DFT results

- Ag$_3$Rh$_3$Ir$_6$Al$_4$ (Cm), external pressure of 8 GPa: vdW-DF2 density of states within about 0.4 eV of the Fermi level 0.829 states/eV per atom
- InCuSb (F$\bar{4}$3m): SevenNet-0 (machine-learned potential) lowest optical phonon at the zone centre (negative if imaginary) 64.73 cm⁻¹
- PtSeO4 (Cmcm), at 7.5 GPa: PBEsol (remark: doubtful) hole mass (harmonic mean over directions) 1.733 m_e
- SrNiRuGe$_2$ (I$\bar{4}$m2): r²SCAN-L calculated band gap 0.00 eV
- Ti$_2$VSnSe$_8$ (P3m1): TM net moment 0.09 μB/atom
- BiTaO$_4$ (P2/c), in the InTaO$_4$ lattice: r2SCAN mean distance to the nearest neighbour 1.953 Å, mean distance from the Bi site to its 6 nearest neighbours 2.295 Å
- Mg$_4$S$_2$SeTe (P3m1): PBEsol (remark: without LO-TO splitting) top optical phonon 357 cm-1
- VWS3Se (R3m, no. 160): rev-vdW-DF2 net moment 0.13 μB/atom
- PbFe$_2$ZrO$_6$ (R32): SevenNet-0 (machine-learned potential) lowest optical phonon at the zone centre (negative if imaginary) -239.4 cm⁻¹
- SbGa2NAs2 (Imm2): r²SCAN+D3(BJ) (remark: doubtful: it includes the strain energy of another functional's geometry) energy of formation 0.05 eV/atom
- BaLu$_2$O$_4$ (Fd$\bar{3}$m): TASK calculated smallest direct gap 5.374 eV
- AgCuZnSiSe$_4$ (I$\bar{4}$): HSE06 density 5.253 g/cm³, mean distance to the nearest neighbour 2.382 Å, lattice constant a 5.600 Å, lattice constant c 11.71 Å, mean distance from the Zn site to its 4 nearest neighbours 2.512 Å
- Cu$_3$IrIn$_8$ (Pm$\bar{3}$m): optB88-vdW (remark: doubtful) density of states within about 0.4 eV of the Fermi level 0.391 states/eV per atom
- GeF$_4$ (Fdd2): HSE06+BSE binding energy of the lowest direct exciton 3.833 eV, energy of the lowest bright exciton 4.777 eV, refractive index at 589 nm with excitons 1.450
- BaTiPb$_2$O$_6$ (P4mm): r2SCAN calculated smallest direct gap 1.326 eV
- MnPtNi$_2$N (P4/mmm), up-up-down magnetic order: HSE06 largest spin moment on one atom 3.929 μB